Simulation summary

(010) CN$_2$Nb$_2$W surface [Amm2], film 5.9 angstroms in thickness / PBE / WF: 4.19 eV
(11$\bar{2}$0) N$_2$SiTi surface [R$\bar{3}$m], film 8.3 angstroms in thickness / PBE / WF: 4.17 eV